When LiScBr4 (P2/m, No. 10) is calculated with the RPA on parting layers (on PBEsol's orbitals, with r2SCAN+rVV10's spacing and relaxation), the RPA exfoliation energy is 9.3 meV Å⁻².
When LiPH2S2 (C2/m) is calculated with the RPA on parting layers (on PBEsol's orbitals, with r2SCAN+D4's spacing and relaxation), the RPA exfoliation energy is 11.1 meV Å⁻².